Computed values

At the DFT-PBE level, Na<sub>3</sub>Mo<sub>2</sub>Cl<sub>9</sub> [R32, no. 155] shows a ΔH<sub>f</sub> of -1.3 eV per atom.

At the r2SCAN+rVV10 level, KEuGeS<sub>4</sub> [P2<sub>1</sub>, no. 4] shows a computed bandgap of 0.0 eV. In the lab, KEuGeS4 (P21) shows a band gap of 1.71 eV (monoclinic).